- Y4CPSe2 (P2/m, monoclinic): r²SCAN volume 21.9 Å³ per atom
- LaMg2Cu2Sn2 (R-3m, rhombohedral): r²SCAN quadrupole coupling size (Mg) 0.508 MHz, highest NQR line (Mg) 0.152 MHz, field gradient Vzz (Cu) 3.57 ×10²¹ V/m², field gradient's asymmetry (Cu) 0.00, quadrupole coupling size (Cu) 19.0 MHz, highest NQR line (Cu) 9.49 MHz
- Li2DySbS4 (P2/m, monoclinic): HSE (remark: 4f levels left out) calculated least direct gap 2.43 eV, calculated band gap with spin-orbit coupling 1.95 eV, calculated least direct gap with spin-orbit coupling 2.38 eV
- NaNd(SO4)2 (P-1, triclinic): r²SCAN formation energy -2.24 eV per atom
- Zr3Ag4 (I4/mmm, tetragonal): r²SCAN electrons outside the atoms per formula unit 0.22
- La3SiSb (Cmmm, orthorhombic): r2SCAN+rVV10 bulk modulus 57 GPa
- Mg7Pt2Au2 (Imm2, orthorhombic): r²SCAN (remark: metallic, and in good metals electrons carry most of the heat) bulk over shear modulus 2.56, longitudinal sound speed 3.84 km/s, transverse sound speed 1.95 km/s, mean sound speed 2.18 km/s, Debye temperature 247 K, minimum lattice thermal conductivity 0.62 W/(m K)
- La5Au2N2 (Ima2, orthorhombic): r2SCAN+rVV10 states at Fermi level with spin-orbit coupling 0.66 per eV per atom
- Ra(H2PO2)2 (Ccce): r2SCAN with spin–orbit coupling r2SCAN gap with the coupling 5.22 eV
- TiMnGa (P6_3/mmc, hexagonal): r²SCAN colour CIELAB (L*) 78, colour CIELAB (a*) 0.00, colour CIELAB (b*) 8, colour CIELAB (C*) 8
- C24H24MnN6O10 (P-1): r2SCAN+rVV10 energy above hull 302 meV/atom, cohesive energy 4.93 eV/atom, density 1.69 g/cm³
- Rb2TiTeSe2 (Cmcm, orthorhombic): r2SCAN+rVV10 formation energy -1.37 eV per atom
- Hf2ZrNi4Bi2Sb2 (I-42m, tetragonal): r²SCAN hole mass (in the ab plane) 0.37 m_e
- SrNiPdAs2 (I-4m2, tetragonal): r²SCAN reflectance (450 nm) 38 %, reflectance (550 nm) 49 %, reflectance (633 nm) 49 %, reflectance (650 nm) 49 %
- Mg2FeTeO6 (P1, triclinic): r2SCAN+U shear modulus 69.1 GPa, Young's modulus 180 GPa, Poisson ratio 0.31, density 5.03 g/cm³, hydrostatic bulk modulus 153 GPa, universal anisotropy index 0.18
- Th3HgC (Pm-3m, cubic): r²SCAN volume 26.1 Å³ per atom
- Sm5Pt2O12 (C2/m): r²SCAN volume 14.1 Å³ per atom
- Ag5SiS4 (Pmmn, orthorhombic): r²SCAN daylight through a 10 nm film 71 %, width of hyperbolic range 0.55 eV, mean interband ε2 from 800 to 2500 nm 0.82
- C6H12O4 (P2/c, monoclinic): r2SCAN+rVV10 electron density of states mass 25 m_e, effective density of conduction states at 300 K 3.2e+21 per cm³, distance to the next conduction band 0.00 eV, hole mass 18 m_e, hole density of states mass 16 m_e, effective density of valence states at 300 K 1.7e+21 per cm³
- ZnGa3Al2 (P-1, triclinic): r²SCAN density 5.41 g/cm³
- BiZnF5 (C2/c, monoclinic): r2SCAN shifted to the HSE06 gap refractive index at 589 nm (along c) 1.63, refractive index at 589 nm (along b) 1.63, refractive index at 589 nm (perpendicular to the bc plane) 1.66
- RuAsO4 (I4_1md, tetragonal): HSE sizes of the largest moments within atomic spheres (Ru) 0.60 μB
- Mn2O(BO3) (P2_1/c, monoclinic): r2SCAN+U shifted to the HSE06 gap refractive index at long wavelengths 2.05, electronic permittivity 4.19, refractive index at 589 nm 2.24, birefringence at long wavelengths 0.305, birefringence at 589 nm 0.573, onset of direct absorption at 1 per μm 2.51 eV
- EuRh2P2 (I4/mmm, tetragonal): r2SCAN+U mean spins with what they induce (Eu) 6.92 μB
- Li2GaBO4 (I-4): HSE calculated least direct gap 6.75 eV, calculated band gap with spin-orbit coupling 6.58 eV
- YSi3N5 (P2_12_12_1, orthorhombic): r²SCAN electron effective mass 3.00 electron masses
- Y2RhIrAl4 (Amm2, orthorhombic): r²SCAN mean Bader charge (Y) 1.68 e, mean Bader charge (Rh) -3.65 e, mean Bader charge (Ir) -4.30 e, mean Bader charge (Al) 1.15 e
- ZrTa2C3 (Immm, orthorhombic): r²SCAN (remark: metallic, and in good metals electrons carry most of the heat) electronic thermal conductivity by Wiedemann Franz at 300 K 37 W/(m K), bulk over shear modulus 1.41, longitudinal sound speed 7.12 km/s, transverse sound speed 4.30 km/s, mean sound speed 4.76 km/s, Debye temperature 625 K, minimum lattice thermal conductivity 1.7 W/(m K)
- YAgIn (P-6m2, hexagonal): r²SCAN resistivity times mean free path along worst axis 20.3 ×10⁻¹⁶ Ω m²
- CaMg11Ag (C2/m, monoclinic): r²SCAN bulk modulus 40 GPa
- LaMgAuGa (F-43m, cubic), 197Au Mössbauer parameters: r²SCAN quadrupole splitting (Au) 0.00 mm/s
- Ca2Pt2Au (C2/c): r²SCAN elastic constant (C46) 7.8 GPa